Calculated properties

We ran DFT (LDA) on SbAsP6 (#6) (remark: doubtful: it includes the strain energy of another functional's geometry) and found that its energy of mixing from AsP3 and SbP3 in the R3m structure is 7.711 meV/atom.